hexagonal GaN, arsenic–iron complex (As(N)–Fe(Ga)), charge +2, spin 5/2, about Cs symmetry, nucleus: Ga with 4 N at 1.93 to 1.96 Å, 3.27 Å from the atom with the most spin, mean of 4 alike / DD-PBE0 on HSE06 geometries (remark: a state with opposed spins is lower; not HSE06's ground state) / ⁶⁹Ga quadrupole coupling constant -8.14 MHz / ∫(ρ↑ − ρ↓) dV over the atom's Voronoi cell 0.011 electrons
beta-Ga2O3, lithium–titanium complex (Li(Ga)–Ti(Ga)), charge +1, spin 1, on the Ga site with 4 O at a mean 1.84 Å and the Ga site with 6 O at a mean 2.00 Å, about C1 symmetry, nucleus: Ga with 4 O at 1.82 to 1.89 Å, 4.73 Å from the atom with the most spin / HSE / ⁶⁹Ga quadrupole coupling constant 21.6 MHz / asymmetry parameter of the electric-field-gradient (EFG) tensor 0.76 / ∫(ρ↑ − ρ↓) dV over the atom's Voronoi cell -0.006 electrons / N_s↑ − N_s↓ in the atom's PAW sphere -0.005 electrons / atomic p spin population ρ_p (PAW sphere) -0.009 electrons / d-orbital spin population in the atom's PAW sphere 0.004 electrons